formula  symmetry  case  method  remark  result
bare Cu(111) slab  -  O atom (bonded to C and Ge) of intact adsorbed Ge(OMe)4, coverage 1.14 per nm²  r2SCAN ΔSCF on r2SCAN+rVV10 geometries  not checked against measurements; at best metastable, as a reacted form is lower  initial-state part of the O 1s shift (relative to O bonded to C and Ge in gaseous Ge(OMe)4, after adding the adsorbate-free surface's work function) 0.10 eV
hydroxylated wurtzite ZnO(0001), with 5.6 bridging OH per nm²  -  O atom (in HO2; bonded to O, and to 2 Zn of the surface) of the adsorbed product of the step OH* + H2O2 → OOH* + H2O, coverage 0.92 per nm²  r2SCAN ΔSCF on r2SCAN+rVV10 geometries  not checked against measurements; the slab has an unscreened polarization field; the product may have lower forms  ΔBE_i(O 1s) vs. gas-phase H$_{2}$O$_{2}$, O bonded to H and O -2.89 eV
bare In0.5Ga0.5As(110)  -  O atom (bonded to C, and to Ga of the surface) of intact adsorbed acetic acid, coverage 0.69 per nm²  r2SCAN ΔSCF on r2SCAN+rVV10 geometries  not checked against measurements; the alloy is an ordered stand-in  O 1s CLS in the initial-state approximation, relative to O bonded to C in isolated AcOH molecules 1.89 eV
clean hexagonal La$_{2}$O$_{3}$(0001)  -  O atom (in OH; bonded to H, and to 2 La of the surface; accepting an H bond from O) of reacted H2O2 (split into 2 × OH (on La)), coverage 0.83 per nm²  r2SCAN ΔSCF on r2SCAN+rVV10 geometries  its lab check passed, but had no case like this; the substrate's O line converged slowly; other products may be lower  initial-state O 1s chemical shift referenced to the substrate signal 0.53 eV
clean (110) surface of InP  -  O atom (bonded to C, and to In of the surface) of intact adsorbed HCOOH, coverage 0.68 per nm²  r2SCAN ΔSCF on r2SCAN+rVV10 geometries  not checked against measurements  O 1s CLS in the initial-state approximation, relative to O bonded to C in isolated HCOOH molecules 1.31 eV
α-cristobalite SiO2(101) with 4.9 single silanols per nm²  -  O atom (in CHFeO2; bonded to C and Fe; accepting an H bond from O; one of 2 alike) of the adsorbed product of the step O-Fe(C5H5)* + HCOOH → O-Fe(O2CH)* + CpH (earlier: FeCp2 binds at O-H and loses Cp as CpH), coverage 0.61 per nm²  r2SCAN ΔSCF on r2SCAN+rVV10 geometries  not checked against measurements; the product may have lower forms  O 1s CLS in the initial-state approximation, relative to O bonded to C in isolated HCOOH molecules 0.56 eV
rutile GeO$_{2}$  P4$_{2}$/mnm, no. 136  Os atom occupying a Ge lattice site ($\mathrm{Os_{Ge}}$), charge +2, atom: O with 1 Os at 1.87 Å and 2 Ge at 1.98 Å, 1.9 Å from the defect  r2SCAN ΔSCF  such values missed their lab check  initial-state contribution to the O 1s core-level shift relative to the perfect crystal 2.05 eV
bare, unpassivated ($\bar{1}$11) surface of the monoclinic polymorph of ZrO$_{2}$  -  O atom (bonded to H and O; donating an H bond to O) of intact adsorbed H2O2, coverage 0.75 per nm²  r2SCAN ΔSCF on r2SCAN+rVV10 geometries  not checked against measurements; at best metastable, as a reacted form is lower  ΔBE_i(O 1s) vs. gas-phase H$_{2}$O$_{2}$, O bonded to H and O -0.17 eV
SiO$_{2}$/4H-SiC(1$\bar{1}$00)  -  O atom (bonded to 1 H at 0.96 Å and 1 Si at 1.64 Å with an angle of 114°; bonded to the added H; 1.7 Å into the amorphous SiO2 from the interface) at interstitial H (charge 0; spin moment 1 μB; 1.8 Å into the amorphous SiO2 from the interface) in a stack  PBEsol ΔSCF on HSE06 geometries  atoms' shifts narrowly missed their lab check; one small model of the interface; its carriers may lie in a trap of the stack's own; the H stays a proton, with its electrons on the stack's own atoms  initial-state O 1s CLS vs. the mean line of the defect-free a-SiO$_{2}$ interior 0.03 eV; final-state relaxation component of the oxygen 1s photoemission shift from the average line inside the amorphous SiO$_{2}$ before the defect is introduced -0.53 eV
am-HfO$_{2}$ with a surface F concentration of 6.7 at./nm²  -  O atom (bonded to H and O, and to Hf of the surface; donating an H bond to F; one of 2 alike) of intact adsorbed H2O2, coverage 0.84 per nm²  r2SCAN ΔSCF on r2SCAN+rVV10 geometries  its lab check passed, but had no case like this; one small patch, and a learned potential made the glass; the surface is metastable, as it has a lower form; a bond of the surface opens  initial-state O 1s chemical shift referenced to the substrate signal 3.76 eV
clean (100) surface of TiN  -  O atom (bonded to C and Si, and to Ti of the surface; O-C 1.41 Å, O-Si 1.83 Å, O-surface Ti 2.07 Å; one of 2 alike) of intact adsorbed Si(nPr)(OMe)3, coverage 0.56 per nm²  r2SCAN ΔSCF on r2SCAN+rVV10 geometries  not checked against measurements  initial-state part of the O 1s shift (relative to O bonded to C and Si in gaseous Si(nPr)(OMe)3, after adding the adsorbate-free surface's work function) 0.05 eV